Calculated properties

a shorted capacitor of wurtzite Al0.67Sc0.33N (0001) between Ti-ended TiN(111) electrodes, 8 cation planes thick, ordered alloy with zigzag chains of the rarer cation, rock-salt TiN strained to fit the film, abrupt single-domain model, with 1/3 N removed and 1/3 O added for each outermost cation at its top interface, polarized toward the top interface; LDA on r²SCAN+rVV10 geometries (remark: not checked against measurements; the electrode is strained by up to 5.6%; includes any change in the interface's reconstruction); energy of replacing N at the stoichiometric interface, relative to N2 and O2 at 0 K, uncorrected: -3.13 eV per N replaced